First-principles data

Al2 Fe1 Pd1 (space group P4/mmm, No. 123), silicon-for-aluminum substitution, site fraction 1/16 by r²SCAN -> energy of substitution 0.31 eV
Co5 Ni1 Si6 Zr1 (space group Cmm2, No. 35) by LAK (remark: doubtful: the run may have ended in a false, metastable or unconverged electronic or spin state) -> magnetization M 0.40 μB per atom
ScZrZn2 (space group Fm-3m), (110) surface, 9.3 Å film by HSE12s+SOC (remark: doubtful: it includes the strain energy of another functional's geometry) -> γ_surf 1.60 J/m2
Cu3Au-type PtCu3, lithium-for-platinum substitution, site fraction 1/8 by r²SCAN+SOC -> energy of substitution 0.39 eV
Ca1 Cu2 Ge2 Sc1 (space group P-3m1, No. 164), (11-20) surface plane, 4.2 Å thick by HSE06 -> computed band gap 0.00 eV
ScHfMo4 (space group F-43m), W substituting for Mo, 1 in 16 by r²SCAN -> a 7.559 Å, ⟨dNN⟩ (dopant site, 6-fold coordination) 2.678 Å, change in cell volume per atom 0.102 %
Hf1 N1 Ti2 (space group Cmmm, No. 65), (100) surface plane, 4.6 Å thick by r²SCAN -> WF 4.16 eV
TaMo3CN (space group Imm2), (100) surface, 8.5 Å film by r²SCAN -> WF 4.07 eV
La2 Sb1 Te3 (space group P4/nmm, No. 129) by HSE06 -> computed band gap 0.00 eV
ordered Hf0.5Ti0.5SSe (space group P2/m, No. 10), antimony-for-titanium substitution, site fraction 1/4 by r²SCAN+rVV10 (remark: doubtful: it includes the strain energy of another functional's geometry) -> energy of substitution 3.92 eV
C4 Mo1 Ti3 (space group R-3m, No. 166), (11-20) surface plane, 4.6 Å thick by HSE06 -> WF 4.20 eV
Cr5 Ir1 (space group P4/mmm, No. 123), (110) surface plane, 4.0 Å thick by PBEsol+SOC (remark: doubtful) -> DOS within ~0.2 eV of EF 1.133 states/eV per atom, highest spin magnetic moment among all atomic sites 1.594 Bohr magnetons, maximum absolute local orbital moment 0.096 Bohr magnetons
Cu1 La2 Ni1 O6 (space group R-3, No. 148), (11-20) surface plane, 8.2 Å thick by HSE06 (remark: doubtful: it includes the strain energy of another functional's geometry) -> γ_surf 0.85 J/m2
CdAs2 (cadmium diarsenide) (space group I4122, No. 98), lithium-for-cadmium substitution, site fraction 1/8 by MACE-MPA-0 (machine-learned potential) -> energy of substitution -0.77 eV
Ba1 Hf1 P2 (space group C2/m, No. 12) by rev-vdW-DF2 -> DOS within ~0.4 eV of EF 0.204 states/eV per atom
In1 Ir4 Y5 (space group P4/mmm, No. 123), (110) surface plane, 9.4 Å thick by r²SCAN+SOC (remark: doubtful: it includes the strain energy of another functional's geometry) -> γ_surf 1.30 J/m2
Co1 Mn1 O4 (space group Imma, No. 74) by r²SCAN -> computed band gap 0.00 eV
Ge2 Hf1 Ni2 (space group P4/nmm, No. 129) by r²SCAN+rVV10 -> V/N 14.3 Å^3/atom
Mo1 Re1 S3 Se1 (space group P2/m, No. 10), two-dimensional (2D) nanosheet, 4-layer by HSE06+D3(BJ) -> computed band gap 0.00 eV
Ga1 Mg1 Zn1 (space group C2/m, No. 12) by PBEsol -> bulk modulus K 62 GPa
Th3P4-type Pa3As4, neutral arsenic interstitial, cell size N_atoms = 28 by rMS-RPBEl -> DOS within ~0.4 eV of EF 1.361 states/eV per atom
Hg2 Mg1 Te3 (space group Cmc21, No. 36), (100) surface plane, 6.9 Å thick by PBEsol -> electron affinity χ 3.81 eV
Ba2 Mg1 O6 Se1 (space group Fm-3m, No. 225) by HSE06 -> a 7.943 Å, mass density 6.281 g/cm^3, average nearest-neighbor distance 2.048 Å, shortest nearest-neighbor distance 1.814 Å
O8 Sr1 V3 (space group C2/m, No. 12), (110) surface plane, 9.3 Å thick by HISS -> computed band gap 3.64 eV
La4FeOsRh2Si8 (space group Cm) by MACE-MPA-0 (machine-learned potential) -> V/N 18.9 Å^3/atom
TaW2Mo2 (space group R-3m) by HSE06 -> DOS within ~0.4 eV of EF 0.346 states/eV per atom
MgPb3S2Se2 (space group R-3m), (10-10) surface, 3.6 Å film by HSE06 -> ionisation energy 4.84 eV
Al2 Rh1 Zr1 (space group P4/mmm, No. 123) by HSE06 -> DOS within ~0.4 eV of EF 0.437 states/eV per atom
Hf3Ge (space group P1) by r²SCAN -> a 5.431 Å, lattice constant b 8.198 Å, cell parameter along the c axis 8.199 Å
Nb1 Sn1 Ti2 (space group P4/mmm, No. 123) by MS-PBEl -> DOS within ~0.4 eV of EF 0.853 states/eV per atom
In3Se2S2 (space group C2/m), (010) surface, 3.9 Å film by PBEsol -> WF 5.40 eV
SnAs (tin arsenide), slab model of the (100) surface, roughly 8 Å in thickness, outermost Sn sites occupied by Ga by PBEsol -> average nearest-neighbor distance 2.500 Å, thickness between the outermost atoms 6.425 Å, distance from a substituted site to the nearest host atom in the film 2.421 Å